First-principles data

GGA-PBEsol run on ZrO₂ [P4₂/nmc], Bi_Zr, 1 in 8 finished: M_tot per cell = 1 μB, max. atomic spin moment m_s = 0.128 μB
HSE06+D3(BJ) run on BiSb₃Se₃Te₃ [Cm], P_Se (next to 3 Bi and 3 Sb), 1 in 9 (remark: doubtful) finished: M_tot per cell = 0.000 μB, max. atomic spin moment m_s = 0.000 μB
WC run on YLuF₆ [P2/m], Hf_Y, 1 in 4 finished: M_tot per cell = 1 μB, max. atomic spin moment m_s = 0.636 μB
GGA-PBEsol run on Al3NPAs [P3m1], Te substituting for P, 1 in 4 (remark: doubtful) finished: M_tot per cell = 0.326 μB, max. atomic spin moment m_s = 0.022 μB